Calculated properties

reaction Ru(chd)* → Ru* + chd* on Ru(0001), chd: 1,3-cyclohexadiene by rev-vdW-DF2 => dTS(Ru-C), breaking bond 2.42 Å, ν_imag of the transition state (magnitude, slab frozen) 134 cm⁻¹, net adsorbate charge at the transition state from Bader analysis -0.36 e, zero-point energy correction to the forward activation energy -0.14 eV